Computed values

PBE0-D3(BJ) predicts that the gas-phase reaction La(OMe)3 → La(OMe)2 + OMe has a d_reactant(La-O), leaving ligand of 2.146 Å, a cumulative Wiberg-Mayer bond order of the leaving ligand to the remaining fragment of 0.99, an inverse compliance constant of the breaking bond of 229 N/m, a Bader charge of the leaving ligand in the reactant of -0.72 e and an electronic dissociation energy to frozen fragments of 447 kJ mol⁻¹. transition-state theory on optB88-vdW//r²SCAN+rVV10 gives the reaction [C2H3O2]* + MoOCl4 → Cl* + [C2H3O2]MoOCl3 at a full inhibitor layer of acetic acid (bound by AcOH + OH* → C2H3O2* + H2O; 3.4 per nm²), less one molecule per cell, on amorphous SiO2 film surface with an areal OH density of 4.1/nm² (1.45 nm² cell, gas at 10 Pa) (remark: not checked against measurements; from a constrained structure, not a true saddle; one patch of a glass that a learned potential made; the slab has a lower form; with estimated vibrations) a log10 of the net rate per site in s⁻¹ at 250 °C, ignoring competing reactions of -8.0, a log10 of the net rate per site in s⁻¹ at 400 °C, ignoring competing reactions of -6.3 and a log10 of the net rate per site in s⁻¹ at 550 °C, ignoring competing reactions of -5.2. harmonic transition-state theory on rev-vdW-DF2 gives the reaction CHC* → CH* + C* on Al/Co-terminated CoAl(110) (remark: this method missed its lab check on barriers) a log10 of the rate constant of the forward reaction in s⁻¹ at 200 °C of -3.3, a log10 of the rate constant of the forward reaction in s⁻¹ at 300 °C of -0.5, a log10 of the rate constant of the forward reaction in s⁻¹ at 400 °C of 1.5 and a common logarithm of the rate constant of the back reaction in s⁻¹ per site, at 300 °C and unit coverages of 0.0. r²SCAN + harmonic transition-state theory gives interstitial O (O_i) diffusion in Ti2N (dititanium nitride) (space group P42/mnm) (in the slowest direction, within the (001) plane) (remark: not checked against measurements; one saddle of the network is mostly a move of host atoms, with an assumed prefactor) a log10 of the diffusion coefficient in m²/s at 100 °C of -46.9, a log10 of the diffusion coefficient in m²/s at 400 °C of -28.8, a log10 of the diffusion coefficient in m²/s at 800 °C of -20.4, a diffusion Ea (local Arrhenius slope, 400 °C) of 3.00 eV and a log₁₀[D₀/(m² s⁻¹)] at 400 °C of -6.3. optB88-vdW//rev-vdW-DF2 gives the dissociation of adsorbed NH3 into adsorbed NH2 and H on Ru(0001) with 1.9 preadsorbed Cp ligands per nm² (1.59 nm² cell) (remark: not checked against measurements) a ΔE_rxn (species adsorbed separately) of -0.34 eV. r2SCAN meta-GGA gives an In atom (bonded to 6 O; 3.97 Å from the defect) at interstitial H (charge -1; as H on metal; nearest metals In at 1.8 Å, In at 2.1 Å, In at 2.9 Å, In at 2.9 Å and In at 3.2 Å) in In-Ga-Zn oxide (amorphous, 10:1:1 metal atomic ratio) (remark: not checked against measurements; a learned potential made the glass; usually not the lowest form at this charge; without the cell's charged background, about 0.2 eV higher per unit of positive charge; with the core hole its sign may differ) an initial-state In 1s core-level binding energy shift relative to the In average in the defect-free film of -0.06 eV and an In 1s binding energy shift in the initial-state approximation, relative to the same atom without the defect of 0.09 eV. r²SCAN ΔSCF predicts that InGaZnO4 (space group P2/m) (Ga and Zn ordered in rows, atom: In with 6 O at 2.17 to 2.23 Å) (remark: such values missed their lab check) has an In 3d core-level binding energy shift relative to the average over In sites in the perfect crystal of -0.03 eV. ωB97X-D3(BJ) gives the gas-phase reaction between IrCl(CO)3 and SiH2 yielding the insertion product Ir(SiH2Cl)(CO)3 a r(Ir–Cl) of the reacting bond in the first reactant of 2.33 Å, a Mayer bond order of the reacting Ir-Cl bond in the first reactant of 0.75 and a Hirshfeld charge of Ir in the first reactant of 0.00 e. DD-RSH-CAM predicts that a F interstitial (F_i) in MgO (magnesium oxide) (remark: the guest may have taken a host atom's site; this charge state isn't settled) has a r_min(F–Mg), charge state q = +2 of 2.10 Å. transition-state theory on rev-vdW-DF2//r²SCAN+rVV10 gives the reaction Mo(PhEt)2 → C16H19Mo* + H* (by C-H scission; Mo(PhEt)2 = bis(ethylbenzene)molybdenum) at a full inhibitor layer of aniline (bound by aniline → C6H6N* + ½ H2; 2.0 per nm²) on bare W(110) surface (1.48 nm² cell, gas at 10 Pa) (remark: not checked against measurements; a structure isn't fully relaxed; assumes that the H is carried off; with estimated vibrations) a log10 of the net rate per site in s⁻¹ at 150 °C, ignoring competing reactions of 4.2, a log10 of the net rate per site in s⁻¹ at 250 °C, ignoring competing reactions of 4.1 and a log10 of the net rate per site in s⁻¹ at 350 °C, ignoring competing reactions of 3.9. r2SCAN meta-GGA predicts that an O atom (bonded to 1 In, 1 Ga and 1 Zn at 1.83 to 2.28 Å) in In-Ga-Zn oxide (amorphous, 2:1:2 metal atomic ratio) (defect-free, quenched sample 4) (remark: such values missed their lab check; a learned potential made the glass) has a ¹⁷O C_Q of 4.58 MHz and an asymmetry parameter η of the electric field gradient tensor of 0.11. PBEsol + non-self-consistent spin-orbit coupling on rescaled r²SCAN geometries predicts that an isolated 1.78 nm thick (11-20) slab of MoP (molybdenum phosphide) (space group P-6m2) (11 atomic layers, 300 K, current along [1-100]) (remark: not checked against measurements; functionals differ widely on its moments) has a Sharvin conductance per unit width with EF shifted by -0.2 eV of 7.78 G₀/nm, a Sharvin conductance per unit width with EF shifted by -0.1 eV of 8.26 G₀/nm, a Sharvin conductance per unit width with EF shifted by +0.1 eV of 8.34 G₀/nm and a Sharvin conductance per unit width with EF shifted by +0.2 eV of 7.04 G₀/nm. r²SCAN on HSE06 geometries gives interstitial Fe in zinc-blende SiGe (space group F-43m) (an ordered alloy, charge 0, spin 1, about Td symmetry, nucleus: Ge with 4 Si at 2.39 to 2.42 Å and 1 Fe at 2.80 Å, 2.8 Å from the atom with the most spin, mean of 6 alike) a spin density integrated over the atom's Voronoi cell of -0.028 electrons. optB88-vdW//rev-vdW-DF2 predicts that dissociation of adsorbed cyclo[C(CH2)CHCHCHCH] into cyclo[C(CH)CHCHCHCH]* and H* on Rh(211) (remark: not checked against measurements) has a ΔE_rxn (species adsorbed separately) of 0.44 eV. DFT (PBEsol) predicts that Gd,F-codoped polar orthorhombic Hf0.5Zr0.5O2 (Pca2₁) with Gd on 3.12% of cation sites and F on 1.56% of anion sites (stress-free, one quasi-random Zr16Hf15GdO63F cell, uniform polarization reversal through the tetragonal structure) (remark: the same calculation in r2SCAN+rVV10 missed its lab check; real films switch at far lower fields) has an intrinsic switching field from the maximum slope of the energy path, forward of 12.5 MV/cm and a homogeneous-switching coercive field from the path's steepest slope, backward of 13.1 MV/cm. r2SCAN meta-GGA gives lanthanum and tantalum co-doped Hf0.5Zr0.5O2, monoclinic P21/c polymorph, 6.25% and 6.25% of cation sites respectively (stress-free, one quasi-random Hf14Zr14La2Ta2O64 cell) (remark: not checked against measurements) an average ion-clamped dielectric constant ε∞ of 4.73. RPBE on rescaled PBEsol geometries predicts that an isolated 1.39 nm thick (0001) slab of Co (cobalt) (space group P63/mmc) (7 atomic layers, 300 K, current along [1-100]) (remark: not checked against measurements) has a Sharvin conductance per unit width with EF shifted by -0.2 eV of 18.9 G₀/nm, a Sharvin conductance per unit width with EF shifted by -0.1 eV of 20.2 G₀/nm, a Sharvin conductance per unit width with EF shifted by +0.1 eV of 19.5 G₀/nm and a Sharvin conductance per unit width with EF shifted by +0.2 eV of 20.6 G₀/nm. HISS predicts that N on O's site in amorphous In-Ga oxide (In:Ga = 1:5) (at an O site originally bonded to Ga at 1.84 Å, Ga at 1.84 Å, Ga at 1.92 Å, Fermi level at the conduction band minimum, against ½N2 and ½O2) (remark: a learned potential made the glass; not checked against measurements, and a related check on crystals missed; one site in one model) has an energy of formation for charge state -1 of 2.78 eV. RPBE//r²SCAN+rVV10 predicts that the reaction N-H* + Si(nPr)Cl3 → N-Si(nPr)Cl2* + HCl (first ligand exchange) on β-Si3N4(0001) with 6.0 NH2 and 6.0 NH per nm² (1.50 nm² cell) (remark: not checked against measurements; other bonds change too) has a reaction energy ΔE, separated reactants → separated products of 0.68 eV, a reaction energy excluding product desorption (separated reactants to adsorbed products) of 0.23 eV and an E_des of the gaseous product of 0.45 eV. HSE06-D3//r²SCAN+rVV10 predicts that HCHO adsorbed on Si(100)-(2×1), with one Cl on each dimer atom (coverage 0.85 per nm², reacted: its O on 1 Si, its C on 1 Si, inserted into a surface bond, and in the surface 1 Si-Si bond opened) (remark: not checked against measurements; other products may be lower) has an adsorption energy of the reacted state relative to the gas-phase molecule (negative if exothermic) of -1.25 eV. DD-RSH-CAM gives C on O's site in HfZrO4 (space group P21) (an ordered alloy, on the 2a site with 2 Zr + 2 Hf + 4 O neighbours at a mean 2.38 Å) (remark: this charge state isn't settled) a r_min(C–O), charge state q = +1 of 1.42 Å, a C dopant offset from the lattice site at q = +1 of 0.45 Å, a r_min(C–Zr), charge state q = -2 of 2.07 Å and a C dopant offset from the lattice site at q = -2 of 0.06 Å. LAK gives an oxygen vacancy in an O-excess (6.2 nm⁻²) stack of amorphous HfO2 between W(110) electrodes (4.0 Å from the electrode's outer plane at interface 1, in the amorphous HfO2, at a site bonded to 4 Hf, 8.8×10¹³ per cm²) (remark: one site in one model; only metastable here) a defect-to-electrode electron transfer (Bader charge analysis) of 0.92. binary-encounter-Bethe (BEB) theory on Hartree-Fock orbitals with an ωB97M-V threshold predicts that gaseous TaCl2Br3 (name: tribromodichlorotantalum) (remark: not checked against measurements; Hartree-Fock's electronic state may differ from DFT's) has an electron-impact total ionization cross section (TICS) at 100 eV of 19.6 Å², an electron-impact total ionization cross section (TICS) at 200 eV of 15.1 Å², an electron-impact total ionization cross section (TICS) at 500 eV of 8.60 Å² and an electron-impact total ionization cross section (TICS) at 1000 eV of 5.15 Å². collision-limit rate theory on PBE0-D3(BJ)//ωB97X-D3(BJ) predicts that the gas-phase ligand exchange Ti(N(CH3)2)2Cl2 + AlH3 → TiH(N(CH3)2)Cl2 + AlH2(N(CH3)2) (remark: not checked against measurements; no saddle was found, and the real rate may be far lower; the pair may be trapped as a complex) has an upper-bound log₁₀[k∞(100 °C)/(cm³ molec⁻¹ s⁻¹)] of -12.7, an upper-bound log₁₀[k∞(200 °C)/(cm³ molec⁻¹ s⁻¹)] of -11.7, an upper-bound log₁₀[k∞(300 °C)/(cm³ molec⁻¹ s⁻¹)] of -10.9 and an upper-bound log₁₀[k∞(400 °C)/(cm³ molec⁻¹ s⁻¹)] of -10.4.